DFT results

According to hybrid DFT (HSE06), neutral Al on the Ga site (site 4 of 4) in InGa4AlP6 (Pmm2) (pure-element reservoirs, 24-atom supercell) (remark: doubtful: it includes the strain energy of another functional's geometry) has a defect formation enthalpy ΔH_f of -0.43 eV.
According to DFT-PBEsol, a neutral Ru vacancy defect (site 1 of 3) in Ta5NbW3Ru3 (Pm) (24 atoms/cell) (remark: doubtful: the average over energy may be far from the value at the Fermi level itself, and can even change the other way) has a density of states within about 0.4 eV of the Fermi energy of 0.502 states/eV per atom.
According to DFT-PBEsol, C-site N (site 1 of 3) in GeSi12C3 (Cm) (substitution level 1/6) (remark: doubtful: a label or description may not fit the structure that was computed) has a mean distance between the dopant and its 4 nearest neighbours of 2.043 angstrom.
At the WC level, a neutral Ta vacancy (site 3 of 5) in Ta7NbC8 (P2/m) (32-atom cell, from the pure elements) (remark: doubtful: it includes the strain energy of another functional's geometry) shows a defect formation enthalpy ΔH_f of 4.92 eV.
At the hybrid DFT (HSE06) level, Zn substituting for C in CuCNS (P63mc) (1 in 8) shows an a-axis length of 3.905 angstrom, a unit-cell parameter c of 11.13 angstrom, an average distance from the dopant site to its nearest neighbor of 1.818 angstrom and a change in average atomic volume of 2.391 %.
According to DFT (LDA), Ag-site Cd (4-fold site) in Sr2Ag3ZnAl4 (C222) (substitution level 1/9) (remark: doubtful: it includes the strain energy of another functional's geometry) has a substitution energy E_sub of 0.12 eV.
At the DFT (r2SCAN) level, a (10-10)-oriented surface of YScIr (P-62m) (18.3 Å slab) shows a density of states within about 0.2 eV of the Fermi energy of 1.055 states/eV per atom.
At the r2SCAN+D3(BJ) level, Cu-site Ag (7-fold site) in Sc3Cu7Zn2 (R-3m) (4.76% Ag doping) shows a density of states within about 0.4 eV of the Fermi energy of 0.617 states/eV per atom.
According to hybrid DFT (HSE06), a (100)-oriented surface of Sc5GaTe4 (I4/m) (9.1 Å slab) has a WF of 3.20 eV.
According to hybrid DFT (HSE06), the (10-11) surface of Zr5C4 (R-3m) (8.6 Å film) has a WF of 3.28 eV.
According to TASK, the (110) surface of VW2Cr3 (P4/mmm) (8.4 Å film) has a WF of 4.50 eV.
According to r2SCAN+rVV10, MnPt4Zn3 (Pmmm) has a density of states within about 0.4 eV of the Fermi energy of 0.230 states/eV per atom, a near-E_F spin polarization of -5.97 % and a largest local spin magnetic moment μ_spin of 4.154 μ_B.
At the DFT-PBEsol level, Mg6ZnGa (Fmmm) (remark: doubtful: it relaxed to a cell whose proportions differ from the given one's by over 8%) shows a density of states within about 0.4 eV of the Fermi energy of 0.394 states/eV per atom.
At the PBE0 level, C-site B (site 1 of 2) in ruthenium tetracarbonyl (Ibam) (substitution level 1/16) (remark: doubtful) shows a net μ_spin per cell of 0.000 μ_B and a largest local spin magnetic moment μ_spin of 0.000 μ_B.
According to DFT (r2SCAN), Ta-site Re in TaMoN (P4/nmm) (substitution level 1/8) has an a-axis length of 3.069 angstrom, a unit-cell parameter c of 7.808 angstrom, a mean distance between the dopant and its 5 nearest neighbours of 2.191 angstrom and a change in average atomic volume of -0.582 %.
At the DFT-PBEsol level, ScNi2P2 (I4/mmm) (remark: without LO-TO splitting) shows a highest phonon wavenumber at q = 0 (without LO–TO splitting) of 498 cm⁻¹.
At the hybrid DFT (HSE06) level, a neutral In vacancy defect in In2SnTe (I-42d) (32 atoms/cell) shows a calculated widest band gap in the vicinity of the Fermi level of 0.363 eV and a calculated E_LUMO − E_HOMO of 0.000 eV.
At the DFT-PBEsol level, a (001)-oriented surface of Cu4MnTe4 (I-42m) (5.9 Å slab) shows an average nearest-neighbor distance of 2.480 angstrom, a geometric slab thickness excluding atomic radii of 5.041 angstrom and a smallest interatomic separation of 2.443 angstrom.
According to DFT (r2SCAN), Cl substituting for Se (next to 3 W) in TaWS2Se2 (R3m) (1 in 8) (remark: doubtful: the average over energy may be far from the value at the Fermi level itself, and can even change the other way) has a density of states within about 0.4 eV of the Fermi energy of 0.380 states/eV per atom.
According to BEEF-vdW, Ta2Ni2GeSi (Pmc21) has a density of states within about 0.4 eV of the Fermi energy of 0.559 states/eV per atom.
According to PBEsol+DMFT, Fe2AlSi (Pm-3m) has a largest long-lived d-shell local moment in the paramagnetic state of 0.190 μ_B and a maximum short-time (τ = 0) d-shell moment of 1.589 μ_B.
At the r2SCAN+rVV10+SOC level, the (010) surface of RbInP (C2/m) (10.4 Å film) shows an E_vac − E_CBM of 2.19 eV.
At the DFT (r2SCAN) level, B8P2As2Bi3Sb (Pm) shows a V/N of 16.2 Å^3/atom.
According to hybrid DFT (HSE06), Y3NiIn3Sn2 (P-62m) (remark: doubtful: it includes the strain energy of another functional's geometry) has a formation enthalpy of -0.67 eV/atom.
At the DFT (r2SCAN) level, a neutral Al vacancy (site 1 of 5) in Ba2MgAl7 (P-4m2) (30-atom cell) shows a mean outward relaxation of the nearest neighbours around the defect of 0.067 angstrom and a greatest distance moved by any host atom of 0.100 angstrom.
At the SevenNet-l3i5+D3(BJ) (machine-learned potential) level, a neutral Li interstitial in Hf2Zr2S5Se3 (P3m1) (36-atom cell, from the pure elements) shows a defect formation enthalpy ΔH_f of -2.05 eV.
At the DFT (r2SCAN) level, SrCaCr2O8 (I-4m2) shows a formation enthalpy of -2.53 eV/atom.
At the DFT (LDA) level, a (100)-oriented surface of scandium digermanide (Cmcm) (7.7 Å slab) shows a density of states within about 0.2 eV of the Fermi energy of 0.589 states/eV per atom.
According to TM, neutral Ta on the Te site (2-fold site) in TaTe5 (Cmcm) (36 atoms/cell) has a density of states within about 0.4 eV of the Fermi energy of 0.437 states/eV per atom.
According to DFT (LDA), a neutral Ir vacancy defect (8-fold site) in Ir3InAl2 (P4/mmm) (24 atoms/cell) has a density of states within about 0.4 eV of the Fermi energy of 0.284 states/eV per atom.
According to r2SCAN50, Zn-site Cd in ZnInPS (R3m) (substitution level 1/7) has a calculated widest band gap in the vicinity of the Fermi level of 3.965 eV and a calculated E_LUMO − E_HOMO of 3.965 eV.
At the hybrid DFT (HSE06) level, the (110) surface of MnFeNiGa (F-43m) (6.0 Å film) (remark: doubtful) shows a WF of 4.76 eV.